Compound & Space group & System & Functional & Work function φ [eV] \\
\hline
(1 0 0) Fe$_{2}$CaSiP surface & I4mm & slab thickness = 5.8 Å & WC & 3.53 \\
PtGaAl4 & I41/amd & (110) surface, 10.5 Å film & LDA & 4.65 \\